Calculated properties

Formula & Symmetry & Theory & Bulk modulus [GPa] \\
\hline
NaMgScWO$_{6}$ & R3, rhombohedral & r2SCAN & 149 \\
ordered Zr$_{0.5}$Ti$_{0.5}$CrGe & P-62m, hexagonal & r2SCAN & 123 \\
Fe$_{6}$ZnAlC$_{2}$ & R-3m, rhombohedral & r2SCAN & 162 \\
LiBeTiF$_{7}$ & Cm, monoclinic & r2SCAN+U & 22 \\
Na$_{2}$In$_{3}$Bi$_{3}$ & P3m1, trigonal & PBEsol & 26 \\
Th3Zr2Sb2S & P4/mmm & r2SCAN & 99 \\
Ba$_{2}$SiP$_{4}$ & I-42d, tetragonal & r2SCAN & 53 \\
Mg4TeSe3 & R3m & r2SCAN+rVV10 & 47 \\
MgAl$_{2}$B$_{28}$ & P1, triclinic & r2SCAN & 196 \\
SrV$_{2}$O$_{5}$ & Cccm, orthorhombic & r2SCAN+U & 82 \\
YTa3V2Fe12 & I-4m2 & r2SCAN & 141 \\
Fe$_{3}$GeO$_{6}$ & Cm, monoclinic & r2SCAN+U & 148 \\
chalcopyrite ZnGeSb$_{2}$ & - & r2SCAN+D4 & 55 \\
NbCrMnAl$_{5}$ & I4mm, tetragonal & r2SCAN & 132 \\
W$_{3}$CrPt$_{8}$ & Pmmm, orthorhombic & r2SCAN & 285 \\
SrCrO$_{2}$ & P4/mmm, tetragonal & r2SCAN+U & 119 \\
Cu3PdO4 & Fmmm & r2SCAN+U & 168 \\
Fe2Be15Al2 & R-3m & r2SCAN & 145 \\
NiPd3 & P63/mmc & r2SCAN & 176 \\
YbCuO2 & P4/mmm & r2SCAN & 154 \\
MnCo3Ga4 & I4/mmm & r2SCAN & 132 \\
FeSbO3 & R3m & r2SCAN+U+rVV10 & 102 \\
Fe$_{5}$B$_{3}$ & I4/mcm, tetragonal & r2SCAN & 228 \\
FeCo4Ge & C2/m & r2SCAN & 182 \\